Computed values

At the r2SCAN+D4 level, the (211) face of AlTe3 (aluminum telluride) (#72) (remark: perhaps lowered by a distortion) shows a surface energy of 0.15 J/m².

According to DFT-r2SCAN, the (321) surface of YGa8Al7As16 (I-42m) (remark: perhaps lowered by a distortion) has a surface energy of 0.95 J/m².

At the DFT-HSE06 level, Ba2Pb2As2O (#166) shows a band gap of a free layer in HSE06 of 1.97 eV.

According to r2SCANh, ZrTi8Si15O48 (#1) has a volume of 11.8 Å³ per atom.

According to r2SCAN+rVV10, La3CS2 (#139) has a volume of 24.1 Å³ per atom.

According to r2SCAN+rVV10, the (11-20) face of Ga3AlSbAs3 (#156) has an ionization potential of 4.97 eV.

According to DFT-r2SCAN, Li7SrCo10Al12 intermetallic (#129) has a density of 3.94 g/cm³, an energy above competing phases of 32 meV/atom, a cohesive energy of 3.80 eV/atom and a states at Fermi level of 0.32 per eV per atom.

According to DFT-r2SCAN, MgRhIr2AlGe (#62) has a formation energy of -0.66 eV per atom.